gas-phase dissociation SbHMe2 → SbMe2 + H by CCSD(T)//ωB97X-D3(BJ) (remark: not checked against measurements) -> 0 K bond dissociation energy 2.80 eV
gas-phase dissociation GaMe3(NCMe) → GaMe2(NCMe) + CH3, NCMe: acetonitrile by r2SCAN-D4//ωB97X-D3(BJ) (remark: not checked against measurements) -> 0 K bond dissociation energy 3.01 eV